Simulation summary

We ran r²SCAN+rVV10 on Al,Ge-codoped polar orthorhombic (Pca2_1) ZrO2 with Al on 6.25% and Ge on 3.12% of the cation sites and compensating vacancies on 1.56% of the O sites (zero external stress, one Zr29Al2GeO63 SQS supercell, one domain, index 1 for the long axis and 3 for the polar axis, pointing along P relative to fluorite) (remark: not checked against measurements; the polar phase is strongly distorted) and found that its piezoelectric coefficient d33 is -1.8 pm/V, its piezoelectric coefficient d31 is -2.0 pm/V, its piezoelectric coefficient d32 is -4.9 pm/V, its piezoelectric coefficient d15 is -3.9 pm/V, its piezoelectric coefficient d24 is 15.4 pm/V and its film piezoelectric modulus d33,f under substrate clamping, along c is -4.05 pm/V.
We ran HSE06 on a near-interface carbon interstitial in SiO2/4H-SiC(11-20) (0.9 Å into the 4H-SiC from interface 1, bonded to 1 C + 2 Si at charge +2, bonded to 1 C + 3 Si at charge -2) (remark: one site in one model; a lower state of another sort isn't counted; the defect moves or rebonds away from this site; not converged with the cell's size; this method missed its lab check) and found that its effective U for charge state -1 is -0.44 eV.